First-principles data

Formula	Symmetry	Functional	Remark	Enthalpy of formation [eV atom⁻¹]	observed
Y4PtZn2Al	R-3m	LDA	doubtful: it includes the strain energy of another functional's geometry	-0.6	-
NbWOs6	P-3m1	MACE-MPA-0 (machine-learned potential)	-	-0.1	-
NaLiRu2O6	C2	GGA-PBEsol	-	-1.3	-
Ba6Mg2In	Fmmm	r²SCAN	-	-0.2	-
SrCO3	Ama2	r2SCAN+D4	-	-2.4	SrCO3 (Pnma): formation enthalpy -1235 kJ/mol
GdPd2Si3	P6/mmm	PET-OMat-S (machine-learned potential)	-	-0.6	-
Sr4Sb2O	I4mm	AM05	doubtful: it includes the strain energy of another functional's geometry	-1.7	-
VCr	Imma	MACE-MPA-0 (machine-learned potential)	-	-0.1	-
ordered Zn0.5Hg0.5Se	Cm	GGA-PBEsol	-	-0.4	-
NbFe3Ga2	P-3m1	r²SCAN	doubtful	0.0	-
Ru2Rh2NiAl5	P4mm	GGA-PBEsol	-	-0.9	-
ordered Ta1.5Nb0.5MnIn	I4/mmm	MACE-MPA-0 (machine-learned potential)	-	0.0	-
yttrium tetraboride	P4/mbm	SevenNet-l3i5 (machine-learned potential)	-	-0.6	formation enthalpy -0.5425 eV/atom (UB4 type, 298 K, reaction calorimetry with Pt)
TiRe2S3Se3	Cm	rVV10	-	-0.7	-
Pt6Al8Si	R-3	r²SCAN	-	-1.0	-
ordered Rb2S0.5Se0.5	R-3m	LAK	doubtful: it includes the strain energy of another functional's geometry	-1.3	-